DFT results

a-InGaZnO (In:Ga:Zn = 4:1:1), O atom (bonded to 2 In, 1 Ga and 1 Zn at 1.95 to 2.15 Å), defect-free, quenched sample 4 / HSE06 on r²SCAN geometries (remark: such values missed their lab check; a learned potential made the glass) / quadrupole coupling C_Q of ¹⁷O 2.38 MHz
reduced-density amorphous InGaZnO4 (ρ = 5.24 g cm⁻³), O atom (bonded to 2 In and 1 Ga; 2.93 Å from the defect) at interstitial H (charge -1; as H on metal; nearest metals Zn at 1.7 Å, Zn at 1.8 Å, Zn at 3.5 Å, Ga at 3.6 Å and In at 3.7 Å) / r2SCAN meta-GGA (remark: such values missed their lab check; a learned potential made the glass; usually not the lowest form at this charge; includes a lasting rearrangement of the glass) / quadrupole coupling C_Q of ¹⁷O 4.82 MHz / field-gradient asymmetry η 0.50
amorphous In-Ga-Zn oxide (In:Ga:Zn = 1:3:2), O atom (bonded to 2 In and 2 Ga; 3.72 Å from the defect) at an O vacancy holding one H (charge +1; as H on metal; the missing O was bonded to 1 In, 1 Ga and 1 Zn; nearest metals Zn at 1.7 Å, Ga at 2.0 Å, In at 2.6 Å, Ga at 3.1 Å and Ga at 3.2 Å) / LAK on r²SCAN geometries (remark: such values missed their lab check; a learned potential made the glass) / quadrupole coupling C_Q of ¹⁷O 3.63 MHz
amorphous In-Zn oxide (In:Zn = 1:3), O atom (bonded to 4 Zn; 2.91 Å from the defect) at interstitial H (charge +1; as a hydroxyl; nearest metals Zn at 2.3 Å, Zn at 2.3 Å, Zn at 2.5 Å, Zn at 2.5 Å and In at 2.6 Å) / r2SCAN meta-GGA (remark: such values missed their lab check; a learned potential made the glass) / quadrupole coupling C_Q of ¹⁷O 5.45 MHz / field-gradient asymmetry η 0.13